Computed values

Task: estimate the rev-vdW-DF2 result for a sheet of graphite (C) (space group P63/mmc) (4 layers).
Answer: lowest optical phonon at the zone centre (negative if imaginary) 19.90 cm⁻¹